First-principles data

linear response in LDA gives Y2ZnTl (space group Fm-3m) a largest Stoner product of 0.53.